Calculated properties

HSEsol predicts that VP (I41md) (remark: without LO-TO splitting) has a top zone-centre optical mode of 435 cm^-1.